Simulation summary

| crystal | space group | case | method | remark | result |
|---|---|---|---|---|---|
| amorphous In-Ga-Zn oxide (In:Ga:Zn = 1:2:1) | - | Ga atom (bonded to 5 O; to 4 O without the defect; 2.86 Å from the defect) at an O vacancy (charge 0; the missing O was bonded to 1 In and 2 Ga; nearest metals In at 1.6 Å, Ga at 1.7 Å, Ga at 2.9 Å, In at 3.1 Å and Zn at 3.4 Å) | r²SCAN | not checked against measurements; a learned potential made the glass; includes a lasting rearrangement of the glass; with the core hole its sign may differ | initial-state contribution to the Ga 1s binding energy shift from the average over Ga atoms in the defect-free film 0.45 eV; initial-state Ga 1s core-level binding energy shift relative to the same atom in the defect-free structure 0.14 eV |
| transition state in the aqueous cleavage of the Ta-O bond of TaO(OH)2-OTaO(OH)2 (a cluster model of Ta2O5) by acid hydrolysis with H3O⁺ | - | 3 further explicit waters, etchant at 1 mol/L, hydrolysis; at this point: Ta-O breaks | B3LYP-D4/C-PCM | - | Ta–O distance to the leaving group 3.347 Å; imaginary frequency (absolute value) 96 1/cm |
| polar orthorhombic (Pca21) ZrO2 with Si on 6.25% of the cation sites and uncompensated vacancies on 1.56% of the O sites | - | stress-free, one quasi-random Zr30Si2O63 cell, uniform polarization reversal with oxygen crossing the cation planes, through Pbcm | HSE06 on r2SCAN+rVV10 geometries | - | theoretical band gap Eg (at the transition state) 1.93 eV |
| perovskite superlattice with SrTiO₃ and BaZrO₃ layered parallel to the (001) plane | - | period of 2 + 2 cation planes, relaxed to zero stress, Pc symmetry | r2SCAN+rVV10 | not checked against measurements | O weight at the valence band maximum (VBM) 0.98; proportion of the conduction band edge derived from titanium states 0.83; proportion of the conduction band edge derived from oxygen states 0.13 |
| polar orthorhombic (Pca21) HfO2 with Ba on 3.12% of the cation sites and compensating vacancies on 1.56% of the O sites | - | clamped to the polar phase's (001) plane at -3% biaxial strain, in its own lowest orientation, one quasi-random Hf31BaO63 cell | r²SCAN | not checked against measurements | relative energy (polar Pca2_1 film = 0) -60.6 meV per formula unit |
| the gas-phase reaction WF5(NCO) → WF5 + NCO | - | - | r2SCAN-D4//PBE0-D3(BJ) | not checked against measurements | BDE at 298 K 389.3 kJ/mol |
| ligand substitution in water (C₆H₄O₂²⁻ + [La(H₂O)₉]³⁺ ⇌ [La(C₆H₄O₂)(H₂O)₆]⁺ + 3 H₂O) | - | ligand, in any protonation state: catecholate | PBE0-D3(BJ)/SMD//B3LYP-D4 with 12 explicit outer waters | the same calculation in ωB97M-V/SMD missed its lab check; the method's mean absolute error on like measurements is 2.2 log units | common logarithm of the equilibrium binding constant at 25 °C 14.4 |
| Si2ON2 | Cmc21 | Se on O's site | r²SCAN | this charge state isn't settled | selenium Bader net charge at a total defect charge of -2 -1.21 e |